Simulation summary

## BiSbS2F2 in Pmn21
HSE06+D3(BJ) results
remark: doubtful: the cell and its end members may not have kept one structure
energy of mixing from BiSF and SbSF in the Pnma structure: 4.934 meV/atom